Calculated properties

Compound, Symmetry, Case, Functional, Result
Ta2Nb2CrN5, P-6m2, -, PET-OMat-S (machine-learned potential), shear modulus (Hill average) 177.4 GPa; Young's modulus (Hill average) 444.2 GPa; elastic constant C11 552.6 GPa; elastic constant C12 169.5 GPa; elastic constant C13 129.5 GPa; elastic constant C33 733.0 GPa
AuBa2Cd4Ir, Amm2, -, SevenNet-l3i5 (machine-learned potential), shear modulus (Hill average) 11.90 GPa; Young's modulus (Hill average) 31.67 GPa; Poisson's ratio (Hill average) 0.330; longitudinal speed of sound in a polycrystal 2.396 km/s; transverse speed of sound in a polycrystal 1.206 km/s; elastic Debye temperature 132.2 K
BiCsNa2, Fm-3m, cell parameters taken from CsNa2Sb, MACE-MPA-0 (machine-learned potential), shear modulus (Hill average) 8.17 GPa; Young's modulus (Hill average) 21.33 GPa; elastic constant C11 32.24 GPa; elastic constant C12 11.40 GPa; elastic constant C44 6.93 GPa; Poisson's ratio (Hill average) 0.306
wurtsalt N2ZnZr, -, -, PET-MAD-S 1.6 (machine-learned potential), shear modulus (Hill average) 89.98 GPa; Young's modulus (Hill average) 234.1 GPa; elastic constant C11 371.8 GPa; elastic constant C12 129.0 GPa; elastic constant C13 97.53 GPa; elastic constant C33 372.4 GPa
CrFe3V4, P4/mmm, -, PET-OMat-S (machine-learned potential), shear modulus (Hill average) 73.82 GPa; Young's modulus (Hill average) 197.6 GPa; elastic constant C11 300.2 GPa; elastic constant C12 163.2 GPa; elastic constant C13 146.5 GPa; elastic constant C33 316.8 GPa
BiCsCuTl, R3m, -, MACE-MPA-0 (machine-learned potential), shear modulus (Hill average) 8.36 GPa; Young's modulus (Hill average) 21.72 GPa; elastic constant C11 32.30 GPa; elastic constant C12 14.67 GPa; elastic constant C13 13.17 GPa; elastic constant C33 20.72 GPa
Rb3CoH6, Fm-3m, -, r2SCAN, shear modulus (Hill average) 16.36 GPa; Young's modulus (Hill average) 40.62 GPa; elastic constant C11 53.41 GPa; elastic constant C12 12.60 GPa; elastic constant C44 14.11 GPa
CoNi6Zr, P4/mmm, -, EAM (force field), shear modulus (Hill average) 64.42 GPa; Young's modulus (Hill average) 170.7 GPa; elastic constant C11 257.6 GPa; elastic constant C12 82.97 GPa; elastic constant C13 143.2 GPa; elastic constant C33 210.9 GPa
Ba2O3Sr, C2/m, C2-type ordering, SevenNet-0 (machine-learned potential), shear modulus (Hill average) 33.61 GPa; Young's modulus (Hill average) 86.51 GPa; highest zone-centre vibration of the computed cell 375.4 cm⁻¹; energy relative to the Immm order -1.043 meV/atom; Poisson's ratio (Hill average) 0.287; longitudinal speed of sound in a polycrystal 4.511 km/s
Co3HfTa2Zn6, Cmm2, -, PET-OMat-S (machine-learned potential), shear modulus (Hill average) 42.94 GPa; Young's modulus (Hill average) 115.2 GPa; Poisson's ratio (Hill average) 0.342; longitudinal speed of sound in a polycrystal 4.128 km/s; transverse speed of sound in a polycrystal 2.024 km/s; elastic Debye temperature 276.6 K
Mn4NiPd4, I4/mmm, -, MACE-MPA-0 (machine-learned potential), shear modulus (Hill average) 49.80 GPa; Young's modulus (Hill average) 129.3 GPa; elastic constant C11 193.2 GPa; elastic constant C12 53.70 GPa; elastic constant C13 81.02 GPa; elastic constant C33 144.0 GPa
Ga2AlSb2As, C2221, -, PET-MAD-S 1.6 (machine-learned potential), shear modulus (Hill average) 32.77 GPa; Young's modulus (Hill average) 82.07 GPa; Poisson's ratio (Hill average) 0.252; Vickers hardness (empirical estimate) 4.948 GPa; longitudinal speed of sound in a polycrystal 4.447 km/s; transverse speed of sound in a polycrystal 2.560 km/s